Computed values

Crystal & Space group & Case & Method & Remark & Isotropic hyperfine coupling constant of ¹⁷⁷Hf [MHz] & ¹⁷⁷Hf dipolar HFC A$_{dip}$ (A∥ = A$_{iso}$ + 2A_dip) [MHz] \\
\hline
monoclinic HfO2 & P21/c & S on O's site next to a vacancy of O, charge -1, spin 1/2, on the O site with 3 Hf at a mean 2.08 Å and the O site with 3 Hf at a mean 2.08 Å, about C1 symmetry, nucleus: Hf with 7 O at 2.05 to 2.24 Å, 3.38 Å from the atom with the most spin & PBEsol on HSE06 geometries & hardly checked against measurements for such a metal; this charge is never the stable one; the orbital term is left out, and may be large; the isotropic part lacks core polarization & 15.2 & 0.58 \\